Calculated properties

NiIrGe2 (Pmn2_1) was studied in PET-OMat-S (machine-learned potential), where its heat of formation equals -0.32 eV/atom.
Within r2SCAN, SnPbSeTe (P4/nmm) is found to have a heat of formation of -0.46 eV/atom.